Crystal, Symmetry, Case, Functional, Remark, Result
hexagonal NiPdP, "P-62m, #189", -, HSE12s, -, calculated band gap Eg 0.00 eV
hexagonal Li2Ni3Ba, "P6/mmm, #191", -, HSE06, -, DOS within ~0.2 eV of EF 0.259 states/eV per atom; arithmetic mean of the Voigt and Reuss shear moduli 24.26 GPa; VRH Young's modulus 63.58 GPa; stiffness matrix element C11 96.54 GPa; stiffness matrix element C12 44.36 GPa; stiffness matrix element C13 28.76 GPa
hexagonal BCl3, "P63/m, #176", at 3 GPa, DD-r2SCANH, -, calculated band gap Eg 7.64 eV
tetragonal ZnMnSi, "P4/nmm, #129", -, HISS, not the ground state, DOS within ~0.2 eV of EF 0.264 states/eV per atom; spin polarisation of the electronic states near the Fermi level -24.45 %; maximum site-projected spin moment 4.150 Bohr magnetons